Crystal & Space group & Case & Method & Band gap of the bands used, in HSE06 with spin-orbit coupling [eV] \\
\hline
ZnTeO$_4$ & P2/c & - & r2SCAN's bands fitted to HSE06's (with spin-orbit coupling) & 2.72 \\
Ba2AuP & Fm-3m & temperature: 600, bands: hse06, carriers: electrons, doping: 19 & r2SCAN's bands fitted to HSE06's (with spin-orbit coupling) & 0.97 \\
tritin tetraoxide & P4$_2$/mbc & temperature: 900, bands: hse06, carriers: holes, doping: 19 & r2SCAN's bands fitted to HSE06's (with spin-orbit coupling) & 2.35 \\
Sr$_3$LaBi$_3$ & R3c & temperature: 600, bands: hse06, carriers: electrons, doping: 19 & r2SCAN's bands fitted to HSE06's (with spin-orbit coupling) & 0.17 \\
AuAsTe & C2/c & temperature: 600, bands: hse06, carriers: holes, doping: 19 & r2SCAN's bands fitted to HSE06's (with spin-orbit coupling) & 0.58 \\
Cu$_2$CdP$_8$ & P1 & - & r2SCAN's bands fitted to HSE06's (with spin-orbit coupling) & 1.23 \\
NbP2S8 & P-4n2 & - & r2SCAN's bands fitted to HSE06's (with spin-orbit coupling) & 2.52 \\
CsNbW2Se6 & P-62m & temperature: 600, bands: hse06, carriers: electrons, doping: 19 & r2SCAN's bands fitted to HSE06's (with spin-orbit coupling) & 1.34 \\
molybdenum(IV) telluride & R$\bar{3}$m & temperature: 600, bands: hse06, carriers: electrons, doping: 19 & r2SCAN's bands fitted to HSE06's (with spin-orbit coupling) & 1.20 \\
YScTe$_3$Se & P$\bar{1}$ & temperature: 600, bands: hse06, carriers: electrons, doping: 19 & r2SCAN's bands fitted to HSE06's (with spin-orbit coupling) & 0.91 \\
Bi2AsS2 & C2/m & - & r2SCAN's bands fitted to HSE06's (with spin-orbit coupling) & 0.12 \\
Hf$_4$Zr$_6$Rh$_9$AuPb$_2$Bi$_8$ & P$\bar{4}$ & temperature: 900, bands: hse06, carriers: electrons, doping: 19 & r2SCAN's bands fitted to HSE06's (with spin-orbit coupling) & 1.10 \\
cubic silver orthomolybdate & - & temperature: 900, bands: hse06, carriers: electrons, doping: 19 & r2SCAN's bands fitted to HSE06's (with spin-orbit coupling) & 3.57 \\
thallium indium selenide & I4/mcm & - & r2SCAN's bands fitted to HSE06's (with spin-orbit coupling) & 0.72 \\
TaCu$_3$Po$_4$ & Fmm2 & - & r2SCAN's bands fitted to HSE06's (with spin-orbit coupling) & 0.99 \\
rhombohedral Bi2Te3 & R-3m & - & r2SCAN's bands fitted to HSE06's (with spin-orbit coupling) & 0.09 \\
SrPt4As6 & R-3 & temperature: 600, bands: hse06, carriers: electrons, doping: 19 & r2SCAN's bands fitted to HSE06's (with spin-orbit coupling) & 0.88 \\
Au$_2$SbAsTe$_2$ & Cc & temperature: 600, bands: hse06, carriers: holes, doping: 19 & r2SCAN's bands fitted to HSE06's (with spin-orbit coupling) & 0.46 \\
HgZnTe2 & P-4m2 & - & r2SCAN's bands fitted to HSE06's (with spin-orbit coupling) & 0.60 \\
SrPb$_4$Se$_5$ & P4/mmm & - & r2SCAN's bands fitted to HSE06's (with spin-orbit coupling) & 0.29 \\
LuAuSi & F$\bar{4}$3m & temperature: 300, bands: hse06, carriers: holes, doping: 19 & r2SCAN's bands fitted to HSE06's (with spin-orbit coupling) & 0.27 \\
KAg3Sn4Si6As12 & R3m & temperature: 300, bands: hse06, carriers: holes, doping: 19 & r2SCAN's bands fitted to HSE06's (with spin-orbit coupling) & 0.50 \\
Sr$_5$Cu$_2$O$_8$ & I4/mmm & - & r2SCAN's bands fitted to HSE06's (with spin-orbit coupling) & 2.00 \\
germanium(II) sulfide & R$\bar{3}$m & temperature: 300, bands: hse06, carriers: holes, doping: 19 & r2SCAN's bands fitted to HSE06's (with spin-orbit coupling) & 0.41 \\